Computed values

(1 1 0) orthorhombic MoPtPd surface (space group Imm2), 11.2-Å-thick slab by HISS → work function 5.22 eV
K2NaIrH6 (space group Fm-3m) by PBEsol → lowest optical phonon at the zone centre (negative if imaginary) 123.3 cm⁻¹
tetragonal Ti2CrAg (space group P4/mmm), Fe replacing Cr (Fe_{Cr}), doped with 25% iron by LDA → density of states within about 0.4 eV of the Fermi level 0.949 states/eV per atom
Ni3Sn-type Ti3In by r²SCAN+SOC → density of states within about 0.4 eV of the Fermi level 1.124 states/eV per atom
orthorhombic Bi3InSe6 (space group Cmc21) by PBEsol (remark: without LO-TO splitting) → highest zone-center phonon 221 cm-1
hexagonal Ti5Si3 (space group P63/mcm), Co replacing Ti (Co_{Ti}) (15-fold site), 1 out of 20 by r²SCAN+rVV10 → density of states within about 0.4 eV of the Fermi level 0.699 states/eV per atom
orthorhombic Ti3VO8 (space group Immm) by r2SCAN → mean distance from Ti to its 6 nearest neighbours 1.959 Å
Sc4InAl2N7 (space group R-3m) by PBEsol → bulk modulus 218 GPa
tetragonal CuZn8 (space group I4/mmm), In replacing Zn (In_{Zn}) (next to 2 Cu and 10 Zn), 1 out of 24 by LDA → density of states within about 0.4 eV of the Fermi level 0.311 states/eV per atom
cubic TiW2Mn (space group F-43m), Fe replacing Mn (Fe_{Mn}), 1 out of 8 by optB88-vdW (remark: doubtful: it includes the strain energy of another functional's geometry) → substitution energy 0.07 eV
Sc3Bi2Te (space group C2/c) by PBEsol → formation energy -0.89 eV/atom
rhombohedral Ba2PtNi (space group R3m) by r²SCAN+rVV10 → density of states within about 0.4 eV of the Fermi level 0.753 states/eV per atom, spin polarisation near the Fermi level -6.06 %, largest spin moment on one atom 0.417 μB
trigonal HfZr2S6 (space group P-31m), freestanding sheet, 2-layer stack by HSEsol → ionization potential 7.04 eV
tetragonal CsCuF3 (space group I4/mcm) by HSE06 → elastic constant C44 19.25 GPa, Poisson's ratio (Hill average) 0.253, longitudinal speed of sound in a polycrystal 3.246 km/s, transverse speed of sound in a polycrystal 1.866 km/s, elastic Debye temperature 238.1 K
Sc3SeS2 (space group Immm), (001) surface, 22.2 Å film by PBEsol → surface energy 1.33 J/m2
(1 1 0) super-Cmcm InSb surface, 4.3-Å-thick slab by PBEsol → mean distance to the nearest neighbour 2.945 Å, distance between the film's outermost nuclei 3.100 Å, shortest distance between two atoms 2.919 Å